compound, case, method, shortest Cl-O distance [Å], Cl-F distance [Å]
gaseous ClO2F⁺, "doublet, in loosely held pieces, cation of: fluorodioxochlorine", ωB97X-D3(BJ), 1.393, 2.752